Calculated properties

[DD-PBE0 on HSE06 geometries] c-In₂O₃, defect pair of interstitial oxygen and interstitial oxygen, charge +1, spin 1/2, about C1 symmetry, nucleus: In with 6 O at 2.11 to 2.24 Å, 4.63 Å from the atom with the most spin (remark: the isotropic part lacks core polarization): ¹¹⁵In isotropic hyperfine constant = -6.07 MHz, axial hyperfine parameter b for indium-115 (with A∥ = a + 2b) = 0.27 MHz
[HSE06] InGaZnO₄ (space group P2/m, no. 10), gallium–oxygen divacancy, Ga and Zn ordered in rows, charge 0, spin 1/2, on the O site with 2 Ga and 2 Zn at a mean 1.99 Å, about C1 symmetry, nucleus: In with 6 O at 2.10 to 2.26 Å, 4.75 Å from the atom with the most spin (remark: the isotropic part lacks core polarization): ¹¹⁵In isotropic hyperfine constant = -13.0 MHz, axial hyperfine parameter b for indium-115 (with A∥ = a + 2b) = 0.45 MHz